Q: What does r2SCAN+rVV10 give for trigonal Bi2 Sn2 Te5 (P-3m1)?
A: The electron DOS mass is 0.49 m₀, the smallest principal value of the conduction-band effective mass tensor is 0.16 m₀, the maximum directional electron effective mass is 0.65 m₀, the energy separation to the next conduction band at the CBM is 0.19 eV, the m*_DOS,h is 0.35 m₀ and the minimum eigenvalue of the hole effective-mass tensor is 0.24 m₀.